Calculations on P on O's site in wurtzite ZnO (space group P63mc) (net spin 0 μB at charge +3 and 1 μB at charge +2, in a metastable form at charge +3) with HISS (remark: the same atoms are lower as another defect; a lower electronic state was found; it has rearranged away from the named sites; one charge is never the lowest (negative U); such values missed their lab check) yield a lattice relaxation energy in charge state +3, starting from the relaxed structure of charge state +2 of 2.75 eV.

Calculations on tantalum at the hafnium position in ordered Hf0.5Zr0.5O2 (space group Pc) (net spin 0 μB at charge +1 and 1 μB at charge 0) with r2SCAN (remark: from an extrapolated curve; such values missed their lab check) yield a lattice relaxation energy in charge state 0, starting from the relaxed structure of charge state +1 of 0.68 eV and a S (q = 0, from the q = +1 geometry) of 13.

With DD-r2SCAN, we obtain for B on Si's site next to Ge on Si's site in α-quartz SiO2 (space group P3221) (net spin 1 μB at charge -2 and 0 μB at charge -3, in a metastable form at charge -2) (remark: it has rearranged away from the named sites; one charge is never the lowest (negative U); the pair isn't bound at some charges; an unsure charge correction; such values missed their lab check) a lattice relaxation energy in charge state -2, starting from the relaxed structure of charge state -3 of 1.48 eV, a S (q = -2, from the q = -3 geometry) of 35, an effective phonon energy ħΩ in charge state -2, along the -2/-3 configuration coordinate of 36 meV, a lattice relaxation energy in charge state -3, starting from the relaxed structure of charge state -2 of 1.59 eV, a S (q = -3, from the q = -2 geometry) of 36 and an effective phonon energy ħΩ in charge state -3, along the -2/-3 configuration coordinate of 37 meV.

Calculations on barium at the tungsten position in 2H-WS2 (space group P6_3/mmc) with HSE06 (remark: not converged with the cell's size; unreliable, as a larger cell changes the relaxation energy greatly) yield a Franck–Condon relaxation energy on hole trapping by the -2 charge state of 0.06 eV.

With r2SCAN, we obtain for a complex of a vacant nitrogen site and germanium at the aluminum position in wurtzite AlN (space group P6_3mc) (net spin 1 μB at charge -1 and 0 μB at charge -2, in a metastable form at charge -2) (remark: one charge is never the lowest (negative U); a lower electronic state was found; such values missed their lab check) a lattice relaxation energy in charge state -1, starting from the relaxed structure of charge state -2 of 0.95 eV, a S (q = -1, from the q = -2 geometry) of 26, an effective phonon energy ħΩ in charge state -1, along the -1/-2 configuration coordinate of 31 meV, a lattice relaxation energy in charge state -2, starting from the relaxed structure of charge state -1 of 0.81 eV, a S (q = -2, from the q = -1 geometry) of 22 and an effective phonon energy ħΩ in charge state -2, along the -1/-2 configuration coordinate of 30 meV.

Calculations on a complex of a vacant nitrogen site and magnesium at the gallium position in wurtzite GaN (space group P6_3mc) (net spin 1 μB at charge +1 and 0 μB at charge 0) with DD-r2SCAN (remark: one charge is never the lowest (negative U); such values missed their lab check) yield a lattice relaxation energy in charge state +1, starting from the relaxed structure of charge state 0 of 0.88 eV, a S (q = +1, from the q = 0 geometry) of 36, an effective phonon energy ħΩ in charge state +1, along the +1/0 configuration coordinate of 22 meV, a lattice relaxation energy in charge state 0, starting from the relaxed structure of charge state +1 of 0.98 eV, a S (q = 0, from the q = +1 geometry) of 36 and an effective phonon energy ħΩ in charge state 0, along the +1/0 configuration coordinate of 25 meV.

Calculations on interstitial N in bixbyite In2O3 (space group Ia-3) (net spin 0 μB at charge +3 and 1 μB at charge +2) with DD-r2SCAN (remark: such values missed their lab check) yield a lattice relaxation energy in charge state +3, starting from the relaxed structure of charge state +2 of 1.47 eV, a S (q = +3, from the q = +2 geometry) of 47, an effective phonon energy ħΩ in charge state +3, along the +3/+2 configuration coordinate of 28 meV, a lattice relaxation energy in charge state +2, starting from the relaxed structure of charge state +3 of 1.57 eV, a S (q = +2, from the q = +3 geometry) of 35 and an effective phonon energy ħΩ in charge state +2, along the +3/+2 configuration coordinate of 42 meV.

Calculations on copper at the titanium position in rutile (TiO2) (net spin 3 μB at charge 0 and 2 μB at charge -1) with HISS (remark: the same atoms are lower as another defect; depends on the cell's size; from an extrapolated curve; such values missed their lab check) yield a lattice relaxation energy in charge state 0, starting from the relaxed structure of charge state -1 of 1.47 eV and a S (q = 0, from the q = -1 geometry) of 39.

With r2SCAN, we obtain for osmium at the tin position in rutile SnO2 (space group P4_2/mnm) (net spin 3 μB at charge +1 and 2 μB at charge 0) (remark: such values missed their lab check) a lattice relaxation energy in charge state +1, starting from the relaxed structure of charge state 0 of 0.63 eV, a S (q = +1, from the q = 0 geometry) of 13, an effective phonon energy ħΩ in charge state +1, along the +1/0 configuration coordinate of 38 meV, a lattice relaxation energy in charge state 0, starting from the relaxed structure of charge state +1 of 0.62 eV, a S (q = 0, from the q = +1 geometry) of 13 and an effective phonon energy ħΩ in charge state 0, along the +1/0 configuration coordinate of 38 meV.

With HISS, we obtain for nitrogen at the oxygen position in hexagonal La2O3 (space group P-3m1) (net spin 0 μB at charge +7 and 1 μB at charge +6, in a metastable form at charge +6) (remark: it has rearranged away from the named sites; one charge is never the lowest (negative U); an unsure charge correction; such values missed their lab check) a lattice relaxation energy in charge state +7, starting from the relaxed structure of charge state +6 of 1.24 eV, a S (q = +7, from the q = +6 geometry) of 63, an effective phonon energy ħΩ in charge state +7, along the +7/+6 configuration coordinate of 16 meV, a lattice relaxation energy in charge state +6, starting from the relaxed structure of charge state +7 of 1.24 eV, a S (q = +6, from the q = +7 geometry) of 64 and an effective phonon energy ħΩ in charge state +6, along the +7/+6 configuration coordinate of 16 meV.

Calculations on Bi on Si's site next to interstitial Cl in diamond cubic Si (space group Fd-3m) (net spin 1 μB at charge +1 and 0 μB at charge 0) with HISS (remark: it has rearranged away from the named sites; one charge is never the lowest (negative U); the pair isn't bound at some charges; such values missed their lab check) yield a lattice relaxation energy in charge state +1, starting from the relaxed structure of charge state 0 of 0.16 eV, a S (q = +1, from the q = 0 geometry) of 16, an effective phonon energy ħΩ in charge state +1, along the +1/0 configuration coordinate of 10 meV, a lattice relaxation energy in charge state 0, starting from the relaxed structure of charge state +1 of 0.16 eV, a S (q = 0, from the q = +1 geometry) of 15 and an effective phonon energy ħΩ in charge state 0, along the +1/0 configuration coordinate of 10 meV.

With DD-r2SCAN, we obtain for a complex of interstitial hydrogen and tungsten at the hafnium position in monoclinic HfO2 (net spin 1 μB at charge 0 and 2 μB at charge -1) (remark: such values missed their lab check) a lattice relaxation energy in charge state 0, starting from the relaxed structure of charge state -1 of 1.39 eV, a S (q = 0, from the q = -1 geometry) of 36, an effective phonon energy ħΩ in charge state 0, along the 0/-1 configuration coordinate of 34 meV, a lattice relaxation energy in charge state -1, starting from the relaxed structure of charge state 0 of 1.29 eV, a S (q = -1, from the q = 0 geometry) of 40 and an effective phonon energy ħΩ in charge state -1, along the 0/-1 configuration coordinate of 27 meV.

Calculations on oxygen at the arsenic position in zinc-blende AlAs (net spin 0 μB at charge +1 and 1 μB at charge 0) with r2SCAN (remark: such values missed their lab check) yield a lattice relaxation energy in charge state +1, starting from the relaxed structure of charge state 0 of 0.51 eV, a S (q = +1, from the q = 0 geometry) of 22, an effective phonon energy ħΩ in charge state +1, along the +1/0 configuration coordinate of 22 meV, a lattice relaxation energy in charge state 0, starting from the relaxed structure of charge state +1 of 0.37 eV, a S (q = 0, from the q = +1 geometry) of 15 and an effective phonon energy ħΩ in charge state 0, along the +1/0 configuration coordinate of 24 meV.

With HSE06, we obtain for a complex of a single vacancy and boron on a lattice site in diamond (C) (net spin 0 μB at charge +1 and 1 μB at charge 0) (remark: such values missed their lab check) a lattice relaxation energy in charge state +1, starting from the relaxed structure of charge state 0 of 0.11 eV, a S (q = +1, from the q = 0 geometry) of 1.3, an effective phonon energy ħΩ in charge state +1, along the +1/0 configuration coordinate of 87 meV, a lattice relaxation energy in charge state 0, starting from the relaxed structure of charge state +1 of 0.11 eV, a S (q = 0, from the q = +1 geometry) of 1.3 and an effective phonon energy ħΩ in charge state 0, along the +1/0 configuration coordinate of 87 meV.

With HISS, we obtain for a complex of a vacant zinc site and tungsten at the indium position in monoclinic InGaZnO4 (indium gallium zinc oxide) (space group P2/m) (with its cations ordered, on the In site with 6 O neighbours at a mean 2.19 Å, net spin 0 μB at charge +1 and 1 μB at charge 0) (remark: such values missed their lab check) a lattice relaxation energy in charge state +1, starting from the relaxed structure of charge state 0 of 1.01 eV, a S (q = +1, from the q = 0 geometry) of 27, an effective phonon energy ħΩ in charge state +1, along the +1/0 configuration coordinate of 32 meV, a lattice relaxation energy in charge state 0, starting from the relaxed structure of charge state +1 of 1.04 eV, a S (q = 0, from the q = +1 geometry) of 29 and an effective phonon energy ħΩ in charge state 0, along the +1/0 configuration coordinate of 31 meV.

With DD-r2SCAN, we obtain for B on Si's site in HfSiO4 (space group I41/amd) (net spin 2 μB at charge +1 and 1 μB at charge 0) (remark: the same atoms are lower as another defect; such values missed their lab check) a lattice relaxation energy in charge state +1, starting from the relaxed structure of charge state 0 of 1.46 eV, a S (q = +1, from the q = 0 geometry) of 33, an effective phonon energy ħΩ in charge state +1, along the +1/0 configuration coordinate of 38 meV, a lattice relaxation energy in charge state 0, starting from the relaxed structure of charge state +1 of 1.58 eV, a S (q = 0, from the q = +1 geometry) of 41 and an effective phonon energy ħΩ in charge state 0, along the +1/0 configuration coordinate of 33 meV.